First-principles data

lone Ta atom on a substrate-free pristine 1T-HfS2 single layer, where it lands | r2SCAN+rVV10 | net Bader charge of Ta 1.13 e | μ_Ta (Hirshfeld) 0.41 μ_B | total spin moment M_tot 1 μ_B | d_min(Ta–S) 2.33 Å | d_min(Ta–Hf) 2.96 Å
ZnO, (V_O–V_O) defect complex, net spin 1 μB at charge +1 and 0 μB at charge 0 | HSE06 (remark: one charge is never the lowest (negative U); the pair isn't bound at some charges; such values missed their lab check) | E_rel (q = +1, from the q = 0 geometry) 0.90 eV | Huang–Rhys factor on the q = +1 potential energy surface, starting from the q = 0 structure 51 | effective vibrational energy ħΩ of the charge +1 state along the +1/0 configuration coordinate 14 meV | E_rel (q = 0, from the q = +1 geometry) 1.02 eV | Huang–Rhys factor on the q = 0 potential energy surface, starting from the q = +1 structure 46 | effective vibrational energy ħΩ of the charge 0 state along the +1/0 configuration coordinate 19 meV
bcc Mo(110) / L12 Al3Lu(111) junction, listed from the bottom up, matched at 18:4 surface cells, strained by up to 2.3%, close-packed rows parallel | r²SCAN (remark: this method missed its lab check; an idealized interface) | Wad of the Mo/Al3Lu interface with Mo below 3.71 J/m2
bare Mo(110), Mo(CO)6 adsorbed on a full inhibitor layer of (dimethylamino)trimethylsilane (bound by SiMe3(NMe2) → SiC5H14N* + ½ H2; 2.0 per nm²), less one molecule per cell,, 1.54 nm² cell | r2SCAN+rVV10 (remark: the adsorbed molecule has taken so much charge that it has all but reacted) | shortest adsorbate–surface C–Mo distance (C of the adsorbate, Mo of the surface) 2.13 Å | z(Mo, precursor) − z(top heavy atom, undisturbed layer) -2.3 Å | net QTAIM (Bader) charge of the adsorbed species -3.63 e
substitutional Mn–Se vacancy complex, with Mn at the Mo site, in freestanding monolayer 2H-MoSe2 | r2SCAN+rVV10 (remark: such values missed their lab check) | ε(-1/-2) − Ev 2.12 eV | Ec − ε(-1/-2) -0.54 eV | CTL (-1/-2) w.r.t. vacuum -3.46 eV
4H-SiC (P63mc) with B on 1.56% of the Si sites (7.6×10²⁰ cm⁻³), periodic array of neutral dopants, site beside 4 C (hexagonal), at the undoped r2SCAN lattice, site symmetry 3m, no spin-orbit coupling | HSE06 on r2SCAN geometries (remark: this method missed its lab check; another form is close in energy, and other methods may prefer it) | hole optical mass from rigid-band filling of the pure host to the same carrier concentration 1.06 m0 | unscreened ħω_p (undoped host, rigid bands, same hole concentration) 0.993 eV
H2O(ads) → OH(ads) + H(ads) on ε-TaN(10-11) (N termination) | harmonic transition-state theory on r2SCAN+rVV10//rev-vdW-DF2 (remark: the same calculation in rev-vdW-DF2 missed its lab check on barriers) | log₁₀ of the forward rate constant kf (s⁻¹) at 200 °C 11.6 | log₁₀ of the forward rate constant kf (s⁻¹) at 300 °C 11.7 | log₁₀ of the forward rate constant kf (s⁻¹) at 400 °C 11.8 | 300 °C reverse rate constant per site at unit coverages, log10(k/s⁻¹) -5.0 | log10 γ at 300 °C, γ = reaction probability per gas-surface collision 0.0
F atom elimination from BFCl upon gas-phase electron capture to leave the BCl⁻ anion | r2SCAN-D4//ωB97X-D3(BJ) (remark: not checked against measurements) | thermodynamic threshold energy at 0 K 5.58 eV
gaseous Mo(iPrCp)H2⁻, quintet, anion of: dihydrido(isopropylcyclopentadienyl)molybdenum | ωB97M-V//ωB97X-D3(BJ) (remark: the singlet is spin-contaminated, so the true gap may differ much; a ground state's spin is unsure) | singlet energy relative to the quintet (without ZPE) 0.30 eV
one Zn atom on free-standing monolayer 1H-MoS2 with Re in place of one Mo | r2SCAN+rVV10 (remark: this method missed its lab check) | Eb at the lowest-energy site, relative to the free atom (positive = bound) 0.18 eV | ETS (through-sheet penetration, free atom = 0) 3.88 eV | relative energy of the deepest site (zero: Zn atom in its bulk) 1.51 eV | saddle-point energy for Zn permeation through the sheet, relative to bulk Zn 5.56 eV | energy at the global minimum site vs. adatom on the pristine sheet 0.01 eV | ΔETS for passing through the sheet (ref. adatom on pristine sheet) 4.07 eV
non-crystalline SiO2, reaction Si-O + CH3OH → Si-OCH3 + H-O of one molecule with one Si-O bond, lowest found in a search over such bonds | PBE0-D3(BJ) on r2SCAN+rVV10 geometries (remark: the same calculation in r2SCAN+rVV10 missed its lab check on reaction energies; a learned potential made the glass) | ΔE_rxn (vs. free molecule + empty glass, negative = favourable) -1.00 eV
zinc-blende GeSi in No. 216, point defect C_Ge, ordered model, neutral, 1e20 defects/cm³ | HSE06 (partly with r2SCAN force constants) + T-matrix and Boltzmann transport (remark: the same calculation in r2SCAN missed its lab check; the real, disordered material conducts heat much less well) | relative reduction in κph (300 K) 42 % | increase in inverse thermal conductivity at 300 K 5.5 m K/kW